Calculated properties

Task: estimate the r2SCAN+rVV10 result for the reaction O-H* + HfCl4 → O-HfCl3* + HCl at a full inhibitor layer of butylphosphonic acid (bound by BuPO3H2 + OH* → PC4H10O3* + H2O; 3.4 per nm²), less one molecule per cell, on OH-terminated amorphous SiO2 (4.1 OH nm⁻²) (1.45 nm² of surface per supercell) (remark: not checked against measurements; one patch of a glass that a learned potential made; the slab has a lower form).
Answer: transition-state energy (relative to the separated reactants) -1.01 eV, activation barrier (from the adsorbed state) 1.30 eV, shift of the transition-state energy by the inhibitor (inhibited less uninhibited surface, each at its best site) -0.28 eV, reaction energy (from the separated reactants to the adsorbed products) -1.05 eV and reaction energy (from the separated reactants to the separated products) -0.95 eV

Task: estimate the rev-vdW-DF2//r2SCAN+rVV10 result for the reaction Ru(EtCp)2 → Ru(EtCp)* + EtCp* (Ru(EtCp)2 = bis(ethylcyclopentadienyl)ruthenium) at a full inhibitor layer of CF3COOH (bound by CF3COOH → C2O2F3* + ½ H2; 6.1 per nm²), less one molecule per cell, on clean (111) facet of Cu (1.48 nm² of surface per supercell) (remark: not checked against measurements; a surface atom is drawn up, over an unknown barrier; from a constrained structure, not a true saddle; the inhibitors move aside, over an unknown barrier).
Answer: transition-state energy (relative to the separated reactants) 3.44 eV and shift of the transition-state energy by the inhibitor (inhibited less uninhibited surface, each at its best site) 3.34 eV